r²SCAN+U gives Ba2YWO6 in C2/m (remark: without LO-TO splitting) an ω$_{max}$(Γ) of 818 1/cm.
r²SCAN+U gives Sc$_4$V$_2$O$_9$ in P-3c1 (remark: without LO-TO splitting) an ω$_{max}$(Γ) of 700 1/cm.
DFT (r2SCAN) gives SrCu$_4$TiO(PO$_4$)$_4$ in P42$_1$2 (remark: without LO-TO splitting) an ω$_{max}$(Γ) of 1161 1/cm.
DFT (r2SCAN) gives CaMg$_2$(SO$_4$)$_3$ in P6$_3$/m (remark: has imaginary modes; without LO-TO splitting) an ω$_{max}$(Γ) of 1259 1/cm.